triclinic TiGe4O10 in P-1, put: Al, on: Ge, density: saturated, kelvin: 300, level: hse06-edges; py-sc-fermi, on r2SCAN's energies with HSE06's band edges; log10 of the free holes per cm³ at 300 K: 7.2; log10 of the dissolved acceptor atoms per cm³: 18.8; Fermi level at 300 K, above the valence-band top: 0.74 eV